HSE06 on r²SCAN geometries predicts that an O atom (bonded to 1 In and 2 Ga; 3.04 Å from the defect) at an O vacancy (charge +2; the missing O was bonded to 3 In and 1 Ga; nearest metals Ga at 2.1 Å, In at 2.4 Å, In at 2.6 Å, Ga at 3.2 Å and In at 3.3 Å) in amorphous In-Ga oxide (In:Ga = 2:1) (remark: such values missed their lab check; a learned potential made the glass) has a ¹⁷O quadrupole coupling constant (C_Q) of 4.06 MHz.
r²SCAN+rVV10//rev-vdW-DF2 gives surface-bound NH on the (10-11) facet of ruthenium (supercell area of 0.93 nm²) an average formation energy per adsorbed species at 1.1 per square nanometre, relative to NH3 and H2 in the gas phase of -1.02 eV, an average formation energy per adsorbed species at 4.3 per square nanometre, relative to NH3 and H2 in the gas phase of -0.92 eV, an average formation energy per adsorbed species at 7.6 per square nanometre, relative to NH3 and H2 in the gas phase of -0.77 eV, an average formation energy per adsorbed species at 9.7 per square nanometre, relative to NH3 and H2 in the gas phase of -0.61 eV, an average formation energy per adsorbed species at 10.8 per square nanometre, relative to NH3 and H2 in the gas phase of -0.50 eV and an average formation energy per adsorbed species at 11.9 per square nanometre, relative to NH3 and H2 in the gas phase of -0.32 eV.
LC-ωPBE-D3(BJ)/SMD//B3LYP-D4 predicts that the aqueous cleavage of the Si-H bond of Si(NH2)3-H (a cluster model of hydrogen-rich nitride or polysilazane) by OH⁻ (3 added explicit waters, c(etchant) = 1 mol/L, associative path instead of the lowest path located) (remark: this method missed its lab check) has a Gibbs energy of activation at 25 °C taken as the largest increase from the reactants or any preceding minimum of 67.7 kJ mol⁻¹.
HSE06 predicts that wurtzite AlN with Sc on 27.1% of the cation sites (stress-free, one quasi-random Al35Sc13N48 cell) (remark: this method missed its lab check) has a computed electronic band gap (counting any defect levels) of 4.81 eV.
DD-r²SCAN gives interstitial H in β-Si3N4 (space group P63/m) (net spin 1 μB at charge 0 and 0 μB at charge -1, in a metastable form at charge 0) (remark: one charge is never the lowest (negative U); such values missed their lab check) a vertical luminescence energy for conduction-band electron capture, initial defect charge 0 of 2.52 eV, a vertical photoionization energy for electron emission from charge state -1 of 6.03 eV, a vertical emission energy for radiative capture of a hole by the defect in charge state -1 of 0.92 eV and a Franck-Condon photoionization energy for hole release from charge 0 of 4.44 eV.
HSE06 ΔSCF on r²SCAN+rVV10 geometries gives an O atom (in C4H11OSi; bonded to C and Si; accepting an H bond from O) of the adsorbed product of the step O-H* + SiMe3(OEt) → O-SiMe2(OEt)* + CH4 on amorphous SiO2 surface with OH at an areal density of 4.1 nm⁻² (coverage 0.69 × 10¹⁴ cm⁻²) (remark: its lab check passed, but had no case like this; one small patch, and a learned potential made the glass; the surface is metastable, as it has a lower form; the product may have lower forms) an EB(O 1s) (adsorbate-free surface E_vac = 0, calibrated to one experimental line) of 537.93 eV and an O 1s CLS relative to the substrate component of -0.24 eV.
harmonic transition-state theory on optB88-vdW//rev-vdW-DF2 gives the loss of one F atom from adsorbed MoO2F to the Mo(110) surface, leaving MoO2* and F*, at a carbon precoverage of 7.1 atoms per nm² (supercell area of 1.12 nm²) (remark: the same calculation in rev-vdW-DF2 missed its lab check on clean surfaces' barriers; the surface itself rearranges; the layer rearranges into a higher form than its reference, and a lower one may exist; the layer has a lower arrangement that the search missed; the barrier may be too high, as the path starts above the reactants' lowest state; the search may have missed a lower arrangement of the layer; may include a further rebuilding of the surface; DFT didn't follow the whole path) a base-10 logarithm of the per-site reverse rate constant in s⁻¹ at 300 °C and unit coverages of -1.9.
LDA gives an anti-aligned SnS2 bilayer in the AbC AcB registry (with +4% biaxial strain applied, stacking notation starts at the bottom, capitals mark anions) (remark: not checked against measurements) an absolute VBM position (referenced to the vacuum above) of -6.732 eV and a CBM energy referenced to the top-surface vacuum level of -5.654 eV.
r²SCAN with spin–orbit coupling + a Boltzmann size-effect model gives Rh2P (space group Fm-3m) (averaged over orientations, single crystal with fully diffuse surfaces) (remark: not checked against measurements; its bulk resistivity comes from a calculation that missed its lab check) a ρ(295 K) of a square wire, w = h = 5 nm of 22.3 μΩ cm, a ρ(295 K) of a square wire, w = h = 10 nm of 13.2 μΩ cm, a ρ(295 K) of a square wire, w = h = 20 nm of 8.50 μΩ cm and a ρ(295 K) of a square wire, w = h = 50 nm of 5.67 μΩ cm.
r²SCAN-D4/SMD//B3LYP-D4 gives the aqueous cleavage of the Si-Cl bond of Si(OSiH3)(OH)2-Cl (a cluster model of SiO2 with leftover Cl) by water (helped by HF) (explicit solvation by 3 further H2O, 1 mol dm⁻³ etchant, by an associative mechanism) (remark: this method missed its lab check; the change with temperature is unreliable) a log10(k_Eyring/s⁻¹) per bond at 80 °C with 1 mol/L etchant of 5.1.
transition-state theory on r²SCAN+rVV10 gives the reaction O-H* + AsH3 → O-AsH2* + H2 on amorphous Si2N2O (1.7 NH2/nm², 3.4 OH/nm², 3.4 NH/nm²) (1.18 nm² slab cell, gas phase at 10 Pa) (remark: this method missed its lab check on sticking probabilities; its edge-sharing tetrahedra may be unusually reactive; one patch of a glass that a learned potential made; the slab has a lower form; with estimated vibrations) a log10 of net reaction events per site per second at 150 °C, disregarding competing reactions of -25.6, a log10 of net reaction events per site per second at 250 °C, disregarding competing reactions of -20.5, a log10 of net reaction events per site per second at 350 °C, disregarding competing reactions of -17.1 and a log10 of net reaction events per site per second at 450 °C, disregarding competing reactions of -14.6.
r2SCAN gives an O atom (bonded to 2 In and 1 Zn; 3.47 Å from the defect) at interstitial H (charge -1; as a hydroxyl; nearest metals Zn at 2.4 Å, Zn at 2.5 Å, In at 2.6 Å, In at 2.6 Å and In at 2.8 Å) in amorphous In-Zn oxide (In:Zn = 1:2) (remark: not checked against measurements; a learned potential made the glass; it may ionize in a larger cell; metals trap two of the electrons, and in HSE06 such forms are almost never as stable as charge +1; includes a lasting rearrangement of the glass; without the cell's charged background, about 0.2 eV higher per unit of positive charge; with the core hole its sign may differ) an O 1s binding energy shift without final-state effects, relative to the O average in the defect-free film of -0.59 eV and an initial-state O 1s core-level binding energy shift relative to the same atom in the defect-free structure of -0.13 eV.
transition-state theory on rev-vdW-DF2//r²SCAN+rVV10 (no better than guessing on published processes) predicts that the initial uptake of bis(cyclopentadienyl)ruthenium after the inhibitor butanethiol (100 Pa; a full layer wherever it stays) on bare Cu(111) vs. methylated a-SiO2 as a SiOCH model (2.8 nm⁻² Si-CH3, 1.4 nm⁻² OH) (gas-phase precursor at a pressure of 10 Pa) (remark: this method missed its lab check on sticking probabilities; first steps on ideal surfaces, not a film's selectivity; one patch of a glass that a learned potential made; the slab may have a lower form; this approach missed its lab check on selectivity; uptake on Cu(111) is rough; uptake on SiOCH may be too low) has a lg of the substrate-to-substrate uptake rate ratio, Cu(111) divided by SiOCH, T = 150 °C of -30.1 and a lg of the substrate-to-substrate uptake rate ratio, Cu(111) divided by SiOCH, T = 250 °C of -25.1.
PBEsol predicts that wurtzite-type GaN with lithium substituted on 8.33% and niobium on 8.33% of the cation sites (σ = 0, single SQS configuration, Ga40Li4Nb4N48) (remark: not checked against measurements) has a static dielectric tensor component ε11 = ε22 at constant strain (3 ∥ c) of 11.92 and a static dielectric constant along c at fixed strain of 17.12.
ωB97M-V/C-PCM//B3LYP-D4 gives aqueous H2O2 oxidation of the Ge–H bond in the SiGe model cluster Ge(SiH3)2(OH)–H (concerted oxidation with 3 additional explicit waters, etchant concentration 1 mol L⁻¹) (remark: this method missed its lab check; B3LYP-D4 and ωB97M-V disagree, so the saddle may be misplaced; probably too high, as this functional overestimates saddles with a long O-O bond; ωB97M-V's barriers for Ge and SiGe are far above those from measured etch rates) a Gibbs energy of activation at 25 °C taken as the largest increase from the reactants or any preceding minimum of 155.7 kJ mol⁻¹ and a log10(k_Eyring/s⁻¹) per bond at 25 °C with 1 mol/L etchant of -14.5.
r²SCAN with HSE06 band edges predicts that the point defect Ar_i in zinc blende GeSi (μi = μi(pure element) for every species) (remark: a lower state may be missing; not checked against measurements) has a defect formation energy at mid-gap of 5.88 eV and a most stable charge state with the Fermi level at midgap of 0.00 e.